| Compound | Symmetry | Theory | Remark | Energy of mixing from Ga2AlN2P and In2AlN2P in the Imm2 structure [meV/atom] |
|---|---|---|---|---|
| Al2Ga3InN4P2 | C2 | mBEEF | doubtful: it includes the strain energy of another functional's geometry | 9.366 |